According to RPBE//rev-vdW-DF2, additional H adatom on Rh(111) already carrying 9.9 H atoms/nm² (surface cell area 1.01 nm²) (remark: the same calculation in rev-vdW-DF2 missed its lab check on clean surfaces) has a formation energy referenced to gas-phase H2 of -0.32 eV and a ΔE_ads relative to the clean surface (positive = weaker adsorption) of 0.05 eV.

According to BEEF-vdW + harmonic transition-state theory on rescaled rev-vdW-DF2 geometries and vibrations, inward migration of N at the Al3Ta(110) surface with Al termination (1.4 N nm⁻², initial state: lowest-energy site ≤ 2.15 Å deep, final state: lowest-energy site 2.15–5 Å deep) (remark: not checked against measurements) has a rate constant at 200 °C expressed as log₁₀(k/s⁻¹) of 0.2, a rate constant at 300 °C expressed as log₁₀(k/s⁻¹) of 2.4 and a rate constant at 400 °C expressed as log₁₀(k/s⁻¹) of 3.9.

According to HSE06 on r2SCAN+rVV10 geometries, tetragonal (P42/nmc) ZrO2 with Al on 3.12% of the cation sites and H on 1.56% of the anion sites (stress-free, one quasi-random Zr31AlO63H cell) (remark: not checked against measurements) has a calculated electronic band gap (counting any defect levels) of 5.64 eV.

According to transition-state theory with Eckart tunneling on ωB97M-V//ωB97X-D3(BJ), the gas-phase addition of HF to MoO2Br2 to form MoO(OH)Br2F (remark: not checked against measurements; may be far slower at low pressure) has a log10 rate constant (cm3 molecule-1 s-1, 100 °C, high-P limit) of -21.6, a log10 rate constant (cm3 molecule-1 s-1, 200 °C, high-P limit) of -19.9, a log10 rate constant (cm3 molecule-1 s-1, 300 °C, high-P limit) of -18.8 and a log10 rate constant (cm3 molecule-1 s-1, 400 °C, high-P limit) of -17.9.

According to r2SCAN+rVV10, the reaction N-H* + Si(OMe)4 → N-Si(OMe)3* + MeOH (first ligand exchange) on β-Si3N4(0001) terminated with 6.0 NH2 and 6.0 NH groups per nm² (1.50 nm² supercell) (remark: this method missed its lab check on barriers; a higher saddle may lie on the way) has an Ea (from the adsorbed state) of 1.09 eV, an energy of the activated complex with the isolated reactants taken as zero of 0.39 eV, a reverse activation energy relative to the adsorbed products of 0.72 eV and an effective activation barrier E_eff (maximum height of any state above any preceding state, desorption included) of 1.09 eV.

According to HSE06 ΔSCF on r2SCAN+rVV10 geometries, an N atom (bonded to 2 C and Sn; one of 2 alike) of intact adsorbed Sn(NMe2)4 on hydroxylated m-ZrO2(-111) at a bridging OH coverage of 4.5 nm⁻² (surface concentration Γ = 0.75 nm⁻²) (remark: its lab check passed, but had no case like this; a bond of the surface opens) has a binding energy Eb of the nitrogen 1s level with respect to the vacuum level of the surface without adsorbates (calibrated to one measured line) of 402.12 eV.

At the ωB97M-V//ωB97X-D3(BJ) level, the gas-phase protolysis Pt(CH3)2CpI + HI → Pt(CH3)CpI2 + CH4 (remark: this method missed its lab check on transition metals' reaction enthalpies) shows a molar reaction enthalpy ΔrH at T = 298 K of -96.9 kJ/mol, a ΔG_rxn (100 °C, 1 bar) of -92.1 kJ/mol, a ΔG_rxn (200 °C, 1 bar) of -90.4 kJ/mol, a ΔG_rxn (300 °C, 1 bar) of -88.5 kJ/mol and a ΔG_rxn (400 °C, 1 bar) of -86.4 kJ/mol.

According to LAK on r2SCAN geometries, an O atom (bonded to 3 In and 1 Zn; 3.35 Å from the defect) at an O vacancy holding one H (charge -1; as H on metal; the missing O was bonded to 2 In and 2 Zn; nearest metals Zn at 1.9 Å, In at 1.9 Å, Zn at 2.1 Å, In at 2.4 Å and Zn at 2.7 Å) in amorphous In-Zn oxide (In:Zn = 1:3) (remark: such values missed their lab check; a learned potential made the glass; it may ionize in a larger cell; metals trap two of the electrons, and in HSE06 such forms are almost never as stable as charge +1; the sign means little, as η is near 1) has an electric quadrupole coupling constant C_Q of the O-17 nucleus of -3.42 MHz.

According to DFT (r2SCAN), a Si dangling bond (backed by one Ge, one O and one Si) near the interface of HfO2/SiO2 on Si0.75Ge0.25(001) strained to Si (0.6 Å into the Si0.75Ge0.25 from interface 1, the upper (001) face of Si0.75Ge0.25 against SiO2, total charge 0, reaction: Si• + H2O → Si-OH + H) (remark: one path at one site in one model; the released atom ends up bonded, not free; an end point may not be fully relaxed; the path dips below its start; not checked against measurements) has a forward barrier height of 0.37 eV.

According to r2SCAN on HSE06 geometries, Zr on C's site in C [Fd-3m] (charge -1, spin 1/2, about D2d symmetry, nucleus: Zr with 12 C at 1.93 to 2.60 Å, part of the defect and with the most spin) has an integrated spin magnetization in the atom's Voronoi volume of 0.419 electrons.

At the DFT (r2SCAN) level, He migration by the interstitial mechanism in Ti2AlC [P63/mmc] (at the highest saddle for diffusion within the (001) plane, He next to 1 Ti and 2 Al) shows a lower He vibrational frequency ħω normal to the jump path in a rigid host lattice of 60 meV and a ħω of He (stiffer of two modes perpendicular to the path, fixed host) of 81 meV.

At the DFT (r2SCAN) level, a free-standing 0.42 nm diameter [001] nanowire of ZrSi2 [Cmcm] (3 atoms per repeat, as ZrSi2) (remark: this method missed its lab check on elements' work functions; magnetic here, unlike the bulk, perhaps spuriously) shows an electron work function of 4.02 eV.